Simulation summary

When an O atom (bonded to 1 In and 3 Zn; 3.51 Å from the defect) at an O vacancy (charge +2; the missing O was bonded to 4 Zn; nearest metals Zn at 1.9 Å, Zn at 2.0 Å, Zn at 2.2 Å, Zn at 2.5 Å and Zn at 3.4 Å) in amorphous In-Ga-Zn oxide (In:Ga:Zn = 1:1:4) is calculated with LAK on r2SCAN geometries (remark: such values missed their lab check; a learned potential made the glass; includes a lasting rearrangement of the glass), the quadrupole coupling C_Q of ¹⁷O is 2.09 MHz.

When an O atom (bonded to 4 In; 3.50 Å from the defect) at an O vacancy (charge 0; the missing O was bonded to 3 In; nearest metals In at 1.6 Å, In at 1.7 Å, In at 2.0 Å and In at 3.8 Å) in non-crystalline In-Zn oxide of metal composition In:Zn = 5:1 is calculated with HSE06 on r2SCAN geometries (remark: such values missed their lab check; a learned potential made the glass), the quadrupole coupling C_Q of ¹⁷O is 1.90 MHz.